Computed values

H₂* → 2 H* on Cp-precovered Ir(211) (2.2 Cp/nm²), surface cell area 1.82 nm²
functional: RPBE//rev-vdW-DF2
remark: it may split as it lands; the saddle is mainly another motion than the bond's breaking
activation energy from the adsorbed reactant: 0.21 eV

dissociation of adsorbed (CH₃)₂NNH₂ into CH₃N(CH₂)NH₂* and H* on Ru(0001) carrying 0.6 p-cymene per nm², 1.59 nm² cell, cymene: p-cymene
functional: rev-vdW-DF2
remark: this method missed its lab check on clean surfaces' barriers
activation energy from the adsorbed reactant: 0.62 eV

the reaction Rh(CH2CHCH2)* → Rh* + CH2CHCH2* on Rh(100)
functional: rev-vdW-DF2
remark: this method missed its lab check; an earlier saddle may be higher
activation energy from the adsorbed reactant: 0.22 eV